First-principles data

- V4CrCo (P4/mmm): r2SCAN meta-GGA CIELAB lightness 81, CIELAB a* 1, yellowness (b*) 1, CIELAB chroma C* 2
- lanthanum platinum copper silicide (La3Pt2Cu2Si4) (Immm, #71): r2SCAN meta-GGA CIELAB lightness 71, CIELAB a* -1, yellowness (b*) 2, CIELAB chroma C* 3